Calculated properties

the sodium niobium telluride NaNbTe2 (space group P63/mmc) was studied in DFT (r2SCAN), where its enthalpy of formation equals -0.76 eV atom⁻¹. Within DFT (r2SCAN), CsTa3Te3 (space group P63/m) is found to have an enthalpy of formation of -0.52 eV atom⁻¹. the lutetium scandium hafnium oxide Lu2Sc2Hf3O12 (space group P-1) was studied in DFT (r2SCAN), where its enthalpy of formation equals -3.83 eV atom⁻¹. the sodium telluride Na5Te (space group Pmmn) was studied in DFT (r2SCAN), where its enthalpy of formation equals -0.42 eV atom⁻¹. Within r2SCAN+rVV10, the bismuth zinc aluminum selenide BiZnAlSe4 (space group P4/nnc) is found to have an enthalpy of formation of -0.67 eV atom⁻¹. Within HSE06+D3, CaIn2SbAs (space group P-3m1) is found to have an enthalpy of formation of -0.59 eV atom⁻¹. Measurements on Hg2WO4 (phase not stated) find a formation enthalpy of -958 kJ/mol (298 K). the mercury tungsten oxide Hg2WO4 (space group C2/c) was studied in hybrid DFT (HSE06), where its enthalpy of formation equals -1.36 eV atom⁻¹. Within hybrid DFT (HSE06), the bismuth hafnium titanium oxide Bi2HfTiO7 (space group Imma) is found to have an enthalpy of formation of -2.32 eV atom⁻¹. K6Ni3Si46 (space group Pm-3) (no spin) was studied in hybrid DFT (HSE06), where its enthalpy of formation equals 0.00 eV atom⁻¹. the beryllium aluminum sulfide BeAl2S4 (space group Pnma) was studied in r2SCAN+rVV10, where its enthalpy of formation equals -1.25 eV atom⁻¹. Within r2SCAN+rVV10, the zirconium niobium indium antimonide ZrNb5InSb (space group Pmm2) is found to have an enthalpy of formation of -0.21 eV atom⁻¹. Ruddlesden-Popper Sr3Mn2O7 was studied in DFT (r2SCAN), where its enthalpy of formation equals -2.71 eV atom⁻¹. Within r2SCAN+U, the copper zinc vanadium oxide CuZnVO4 (space group R-3) is found to have an enthalpy of formation of -1.79 eV atom⁻¹. CdSnGeAsP (space group P1) was studied in hybrid DFT (HSE06), where its enthalpy of formation equals -0.04 eV atom⁻¹. MnCo2B4 (space group Immm) was studied in DFT (r2SCAN), where its enthalpy of formation equals -0.28 eV atom⁻¹. intermetallic TaPtGa (space group Cmcm) was studied in DFT (r2SCAN), where its enthalpy of formation equals -0.49 eV atom⁻¹.